Calculated properties

LuS<sub>4</sub>Sc<sub>5</sub>Se<sub>4</sub> (#2)
functional: mBEEF
DOS within ~0.4 eV of E<sub>F</sub>: 0.315 states/eV per atom

silver aluminium telluride (AgAlTe<sub>2</sub>) (#38)
functional: DFT-PBEsol
DOS within ~0.4 eV of E<sub>F</sub>: 0.182 states/eV per atom
modulus of rigidity (Hill average): 12.46 GPa
E<sub>Hill</sub>: 34.33 GPa
Voigt-Reuss-Hill Poisson ratio ν<sub>VRH</sub>: 0.378
longitudinal acoustic velocity (polycrystalline average): 3.447 km s⁻¹
v<sub>t</sub> (polycrystal): 1.528 km s⁻¹

Ga2SnGeSb2Te8 (Pm)
functional: DFT (LDA)
DOS within ~0.4 eV of E<sub>F</sub>: 0.296 states/eV per atom

O<sub>3</sub>Sr<sub>2</sub>Y (#164), P-3m1 ordering, 33% unlike pairs
functional: WC
DOS within ~0.4 eV of E<sub>F</sub>: 0.236 states/eV per atom

B<sub>8</sub>MnV<sub>5</sub> (#5), biaxial ε<sub>∥</sub> = -0.5%, (100) plane
functional: DFT-PBEsol
DOS within ~0.4 eV of E<sub>F</sub>: 0.482 states/eV per atom
spin polarization near the Fermi level: 6.81 %
largest local magnetic moment (spin contribution): 0.678 μ_B
strain energy E<sub>s</sub>: 0.860 meV per atom
avg. in-plane stress (+ = tension): -3.469 GPa

ZrV2Se4Te2 (P3m1), spins ferromagnetic
functional: rev-vdW-DF2
DOS within ~0.4 eV of E<sub>F</sub>: 0.715 states/eV per atom
spin polarization near the Fermi level: 49.90 %
largest local magnetic moment (spin contribution): 1.269 μ_B

Ge<sub>2</sub>Ru (#140)
functional: vdW-DF-cx
DOS within ~0.4 eV of E<sub>F</sub>: 0.553 states/eV per atom

Nb3WTi2C6 (P-3m1)
functional: DFT-PBEsol
DOS within ~0.4 eV of E<sub>F</sub>: 0.350 states/eV per atom
modulus of rigidity (Hill average): 210.7 GPa
E<sub>Hill</sub>: 515.9 GPa
elastic stiffness c11: 580.8 GPa
elastic stiffness c12: 157.2 GPa
elastic stiffness c13: 197.7 GPa

GaHf<sub>4</sub>Se<sub>8</sub> (#216)
functional: DFT-r2SCAN
DOS within ~0.4 eV of E<sub>F</sub>: 0.420 states/eV per atom

HfIr<sub>4</sub>TiZn<sub>2</sub> (#119), +1.6% equibiaxial strain in (001), other strain components zero
functional: DFT-r2SCAN
DOS within ~0.4 eV of E<sub>F</sub>: 0.380 states/eV per atom
strain energy E<sub>s</sub>: 10.68 meV per atom
avg. in-plane stress (+ = tension): 7.283 GPa

Hf3Sn5C4S2O2 (Pm)
functional: DFT-r2SCAN
DOS within ~0.4 eV of E<sub>F</sub>: 0.163 states/eV per atom

silver(II) hexafluoroantimonate (AgSb<sub>2</sub>F<sub>12</sub>) (#2), +1.6% equibiaxial strain in (001), other strain components zero
functional: r2SCAN+D3(BJ)
remark: doubtful: the average over energy may be far from the value at the Fermi level itself, and can even change the other way
DOS within ~0.4 eV of E<sub>F</sub>: 0.205 states/eV per atom

AsIn<sub>3</sub>Sb<sub>2</sub> (#164), uniaxial strain ∥ [0001]: -0.8%
functional: DFT-PBEsol
DOS within ~0.4 eV of E<sub>F</sub>: 0.528 states/eV per atom

Al<sub>6</sub>CuIr<sub>2</sub>Pt<sub>3</sub> (#65)
functional: AM05
DOS within ~0.4 eV of E<sub>F</sub>: 0.266 states/eV per atom

Sb<sub>4</sub>Ti (#72)
functional: DFT (LDA)
DOS within ~0.4 eV of E<sub>F</sub>: 0.570 states/eV per atom

Ga<sub>2</sub>MoO<sub>8</sub>Sb (#65)
functional: WC
remark: not the ground state
DOS within ~0.4 eV of E<sub>F</sub>: 0.082 states/eV per atom
spin polarization near the Fermi level: 41.12 %
largest local magnetic moment (spin contribution): 0.731 μ_B